{"formula": "reduced-density amorphous InGaZnO₄ (ρ = 5.53 g cm⁻³)", "case": "Zn atom (with a share of the trapped electrons; neighbours O at 1.97, 1.98 and 2.10 Å; nearest metal Ga at 2.34 Å; 3.58 Å from the defect) at interstitial H (charge -1; as a hydroxyl; nearest metals In at 2.5 Å, Ga at 2.6 Å, In at 2.8 Å, In at 2.8 Å and Zn at 2.9 Å)", "xc": "r2SCAN ΔSCF", "remark": "not checked against measurements; a learned potential made the glass; it may ionize in a larger cell; metals trap two of the electrons, and in HSE06 such forms are almost never as stable as charge +1; without the cell's charged background, about 0.2 eV higher per unit of positive charge", "Zn 2p chemical shift in binding energy, referenced to the average of all Zn sites in the defect-free film [eV]": -0.25}